* Fe3CrAs4 (Pm, No. 6): DFT (r2SCAN) resistivity times mean free path along worst axis 42.5 ×10⁻¹⁶ Ω m²
* TiNpBa2O6 (Fm-3m, No. 225): r2SCAN+U mean Bader basin volume (Ba) 22.7 Å³, mean Bader basin volume (Np) 15.5 Å³, mean Bader basin volume (Ti) 6.8 Å³, mean Bader basin volume (O) 13.5 Å³
* Ce2AsON (P3m1): DFT (r2SCAN) field gradient Vzz (As) -1.45 ×10²¹ V/m², field gradient's asymmetry (As) 0.00, quadrupole coupling size (As) 10.9 MHz, highest NQR line (As) 5.45 MHz, field gradient Vzz (O) -0.90 ×10²¹ V/m², field gradient's asymmetry (O) 0.00
* AlBiSr2Se5 (Cmc21, No. 36): hybrid DFT (HSE06) calculated band gap 2.4 eV